Simulation summary

Calculations on Se4TeO in C2 with DFT-LDA (remark: doubtful: the cell and its end members may not have kept one structure) yield an energy of mixing from Se2Te and Se2O in the C2 structure of 68.92 meV/atom.